Crystal & Space group & Theory & Remark & Result \\
\hline
wolframite-type nickel tungstate & - & Boltzmann equation in r²SCAN+U & without scattering by spins & κ$_{L}$,max/κ$_{L}$,min at 300 K from the r²SCAN+U phonon BTE 1.79; minimum over directions of the lattice thermal conductivity κ$_{l}$ at 300 K from Boltzmann transport using r2SCAN with a Hubbard U correction 6.89 W/mK; average lattice thermal conductivity at 300 K (r2SCAN+U) 9.22 W/mK \\
Y3Se2S2 & C2/m & r2SCAN & - & phonon-limited electrical resistivity at 300 K in the lowest-resistivity direction 36.75 uOhm cm \\
B2 LiMg & Pm-3m & r²SCAN+rVV10 & - & cell volume per atom 20.1 Å³ per atom \\
CuPt-ordered GaAs$_{0.5}$P$_{0.5}$ & R3m & r2SCAN & - & r2SCAN Boltzmann-transport lattice thermal conductivity κ$_{l}$ along the best-conducting direction at 300 K 43.32 W/mK \\